Compound  Space group  System  Theory  Remark  Result
SrAuP (110)  P2<sub>1</sub>3  9.3 Å slab  r²SCAN  -  surface energy 0.59 J/m2
Cd4ZnSe5  R3m  (11-20) surface, 8.5 Å film  HSE  -  calculated smallest direct gap 2.310 eV
picotpaulite (Fe<sub>2</sub>TlS<sub>3</sub>)  -  neutral missing S atom (4-fold site), supercell of 24 atoms  TASK  doubtful: the cells may be in different spin or electronic states, so their differences needn't come from the stated change  net spin moment of the cell 30.4 μB
KZrF<sub>5</sub> (001)  Immm  13.7 Å slab  HSE  -  mean distance to the nearest neighbour 2.074 Å; distance between the film's outermost nuclei 13.05 Å; shortest distance between two atoms 1.921 Å
SnGe<sub>13</sub>  P1  neutral missing Ge atom (site 2 of 13), Sn-rich limit, 28-atom supercell  PET-OMat-S (machine-learned potential)  -  defect formation energy 2.32 eV
KLaZr<sub>2</sub>O<sub>6</sub>  I-42m  -  GGA-PBEsol  -  volume 13.6 Å³/atom
Ta5Mo3  Pmm2  W substituting for Mo (next to 2 Mo and 6 Ta), 1 in 12  GGA-PBEsol  -  density of states within about 0.4 eV of the Fermi level 0.870 states/eV per atom
Cu<sub>2</sub>SbTe<sub>3</sub>  Cc  substitutional Cd impurity at the Cu site (site 1 of 2), 1/12 substitution  r²SCAN  -  lattice constant a 7.009 Å; lattice constant b 14.74 Å; lattice constant c 7.181 Å; mean distance from the doped site to its 4 nearest neighbours 2.839 Å; change in volume per atom 2.328 %
Zr<sub>3</sub>Zn<sub>4</sub>In<sub>2</sub> (010)  C2/m  4.4 Å slab  HSE  -  calculated band gap 0.00 eV
ordered Mg<sub>0.5</sub>Zn<sub>0.5</sub>Se<sub>0.5</sub>Te<sub>0.5</sub>  R3m  substitutional Sb impurity at the Se site, 1/7 substitution  r²SCAN  -  net spin moment of the cell 1 μB; largest spin moment on one atom 0.293 μB
MoRh<sub>2</sub>  Pnma  -  GGA-PBEsol  -  lowest optical phonon at the zone centre (negative if imaginary) 123.5 cm⁻¹
Ba<sub>2</sub>TiSnO<sub>6</sub>  P4/mmm  -  SevenNet-l3i5+D3(BJ) (machine-learned potential)  -  energy of formation -2.75 eV/atom
Nb<sub>3</sub>Te  Pm-3n  substitutional N impurity at the Te site, 1/8 substitution  r²SCAN  -  lattice constant a 5.253 Å; mean distance from the doped site to its 12 nearest neighbours 3.004 Å; change in volume per atom -0.884 %
HfTiSi  Pnma  neutral Ti self-interstitial, 24-atom cell, chemical potentials of the pure elements  TM  doubtful: it includes the strain energy of another functional's geometry  defect formation energy 4.54 eV
ordered GaSe<sub>0.5</sub>S<sub>0.5</sub>  Cm  neutral missing Se atom (site 3 of 3), 36-atom cell, chemical potentials of the pure elements  r²SCAN+D3(BJ)  -  defect formation energy 2.97 eV
Sr<sub>3</sub>Fe<sub>2</sub>GaO<sub>9</sub>  P-3m1  neutral missing Sr atom (site 1 of 2), 45-atom cell, chemical potentials of the pure elements  r²SCAN  -  defect formation energy 9.38 eV